At the r2SCAN+rVV10 level, a Cl atom (bonded to 3 Ru of the surface; one of 4 alike) of reacted SnCl4 (split into Sn (on Ru) and 4 × Cl (on Ru)) on bare Ru(0001) (coverage 0.99 per nm²) (remark: other products may be lower) shows a shortest bond length Cl-Ru (to the surface) of 2.46 Å, a longest bond length Cl-Ru (to the surface) of 2.53 Å and a height above the adsorbate-free surface's top heavy atom of 2.0 Å.